First-principles data

| crystal | space group | theory | result |
|---|---|---|---|
| HgCd2S3 | P63mc, #186 | DFT-LDA | volume 24.5 A^3/atom |
| Al2GaAs3 | P3m1, #156 | r2SCAN meta-GGA | calculated bandgap 1.55 eV |
| Sc2LaF3At6 | Cm, #8 | r2SCAN+D3(BJ) | volume 29.0 A^3/atom |
| Ag6In | C2/m | HISS | calculated bandgap 0.00 eV |